GaN in the flat-layer P6_3/mmc-type hexagonal structure (planarity imposed), with Ca on 8.33% and Sn on 8.33% of cation sites, unstressed, disorder represented by a single Ga40Ca4Sn4N48 quasirandom cell by DFT-LDA (remark: the same calculation in HSE06 missed its lab check) => theoretical bandgap (counting any defect levels) 1.1 eV
wurtzite Al0.75Sc0.25N with Zr on 6.25% of the cation sites and compensating vacancies on 2.08% of the cation sites, (0001) film at -1% biaxial strain, one quasi-random Al32Sc12Zr3N48 cell, lowest unconstrained path found for polarization reversal in 48 formula units by HSE06 on r²SCAN+rVV10 geometries => theoretical bandgap (at the transition state) 3.5 eV
zinc-blende-type ZnO alloyed with Na and Al at cation fractions of 25% and 25%, respectively, unstressed, disorder represented by a single Zn24Na12Al12O48 quasirandom cell by HSE06 on r²SCAN+rVV10 geometries (remark: this method missed its lab check) => theoretical bandgap (counting any defect levels) 2.2 eV
zinc-blende-type AlN alloyed with Ga and Lu at cation fractions of 16.7% and 16.7%, respectively, unstressed, disorder represented by a single Al32Ga8Lu8N48 quasirandom cell by HSE06 on r²SCAN+rVV10 geometries (remark: this method missed its lab check) => theoretical bandgap (counting any defect levels) 4.2 eV
layered hexagonal (held flat) AlN with Ga on 4.17% of the cation sites and Y on 4.17% of the cation sites, stress-free, one quasi-random Al44Ga2Y2N48 cell by HSE06 on r²SCAN+rVV10 geometries (remark: this method missed its lab check) => theoretical bandgap (counting any defect levels) 4.3 eV
zinc-blende-type GaN alloyed with Ca and Ge at cation fractions of 25% and 25%, respectively, unstressed, disorder represented by a single Ga24Ca12Ge12N48 quasirandom cell by r²SCAN+rVV10 (remark: the same calculation in HSE06 missed its lab check) => theoretical bandgap (counting any defect levels) 0.9 eV
Ba-Nb co-doped m-HfO2 (P21/c), 6.25 cat% Ba and 12.5 cat% Nb, unstressed, disorder represented by a single Hf26Nb4Ba2O64 quasirandom cell by r2SCAN meta-GGA (remark: not checked against measurements) => theoretical bandgap (counting any defect levels) 3.0 eV
Ti-substituted Pbca Hf0.75Zr0.25O2 (antipolar orthorhombic), Ti/(all cations) = 6.25%, unstressed, disorder represented by a single Hf23Zr7Ti2O64 quasirandom cell by DFT (PBEsol) (remark: not checked against measurements) => theoretical bandgap (counting any defect levels) 3.0 eV
Sn-substituted Pca2₁ HfO2, 6.25% of cation sites, (001) growth plane, 0% biaxial strain, disorder represented by a single quasi-random Hf30Sn2O64 supercell by HSE06 on r²SCAN+rVV10 geometries (remark: not checked against measurements) => theoretical bandgap (counting any defect levels) 5.6 eV
vacancy-compensated Ga-doped Pca2₁ Hf0.25Zr0.75O2, Ga on 6.25% of cation sites and vacancies on 1.56% of O sites, unstressed, disorder represented by a single Zr23Hf7Ga2O63 quasirandom cell by r²SCAN+rVV10 (remark: not checked against measurements) => theoretical bandgap (counting any defect levels) 4.0 eV
Al0.75Sc0.25N in the wurtzite structure with 4.17% C and 4.17% O anion substitution, unstressed, disorder represented by a single Al36Sc12C2N44O2 quasirandom cell by r2SCAN meta-GGA (remark: the same calculation in HSE06 missed its lab check) => theoretical bandgap (counting any defect levels) 3.0 eV
Ce-substituted Pca2₁ ZrO2, 12.5% of cation sites, ε = -2% (biaxial), (111) film, Zr28Ce4O64 SQS supercell, uniform P reversal, oxygen moving across the cation planes via a Pbcm structure by HSE06 on r²SCAN+rVV10 geometries => theoretical bandgap (at the transition state) 4.0 eV